First-principles data

According to DD-PBE0 on HSE06 geometries, B on Al's site next to Ca on Al's site in wurtzite AlN (P63mc) (charge +1, spin 1, about C1 symmetry, nucleus: Al with 4 N at 1.84 to 1.92 Å, 1.88 Å from the atom with the most spin) has a ²⁷Al nuclear quadrupole coupling constant (NQCC) of -8.73 MHz and a net spin within the atom's Voronoi cell of 0.001 electrons.